PBEsol gives SnSiO4 in C2221 a volume per atom of 16 A^3/atom.
r2SCAN gives cubic Laves phase LaAl2 in Fd-3m (at 1.5 GPa) a volume per atom of 22 A^3/atom.
r2SCAN predicts that a sheet of zirconium telluride (ZrTe5) (ε_biax = +0.8% in plane) has a mean nearest-neighbour distance of 2.892 Å, a distance between the outermost atomic planes of 5.417 Å, a shortest center-to-vertex distance in the Zr coordination polyhedron of 2.982 Å and a maximum distance from Zr to its first-shell neighbors of 3.013 Å.
PBE predicts that CuH2AsO4 in Pna21 has a cell parameter a of 7.155 Å, a unit-cell parameter c of 7.088 Å, a mass per unit volume of 3.271 g/cm^3, a mean nearest-neighbour distance of 1.376 Å, a shortest center-to-vertex distance in the O coordination polyhedron of 1.002 Å and a maximum distance from O to its first-shell neighbors of 1.715 Å.